{"formula": "CaP2Ru2", "sg": "Fmmm", "xc": "HSE06", "electronic density of states near the Fermi level (within about 0.4 eV) [states/eV per atom]": 0.222}
{"formula": "Hf4Ti4BiAsSb2", "sg": "Amm2", "xc": "r2SCAN", "electronic density of states near the Fermi level (within about 0.4 eV) [states/eV per atom]": 0.612, "highest zone-center phonon frequency of the computed cell [cm⁻¹]": 316.6}
{"formula": "AlB2-type niobium diboride", "sg": "P6/mmm", "xc": "LDA (VWN)", "electronic density of states near the Fermi level (within about 0.4 eV) [states/eV per atom]": 0.347}
{"formula": "indium(III) antimonide", "sg": "Cmcm", "xc": "LDA", "electronic density of states near the Fermi level (within about 0.4 eV) [states/eV per atom]": 0.418}